Calculated properties

| Formula | System | Method | Remark | Bulk-referenced out-of-plane strain between cation planes 7 and 8 (labeled from the face with positive bound polarization charge) [%] |
|---|---|---|---|---|
| a free-standing (101) film of 8 cation layers cut from polar orthorhombic (Pca21) ZrO2 | polar axis c, with 5 H2O taken up on each face per 37 Å² cell | r²SCAN+rVV10 | not checked against measurements; it may have no barrier to the lower form; only metastable | 0.5 |
| substrate-free HfO2 film with a thickness of 8 cation layers, cut parallel to the (101) plane of the polar Pca21 crystal | P along c, 2 F⁻ adsorbed on the P+ surface and 2 F substituting for O on the P− surface per 36 Å² | r²SCAN+rVV10 | not checked against measurements; it may have no barrier to the lower form; only metastable | -4.3 |
| substrate-free Hf0.5Zr0.5O2 film with a thickness of 8 cation layers, cut parallel to the (011) plane of the polar Pca21 crystal | 4 H2O adsorbed for every 37 Å² of each face, alternately stacked Hf and Zr planes, polar direction parallel to c | r²SCAN+rVV10 | not checked against measurements | 0.7 |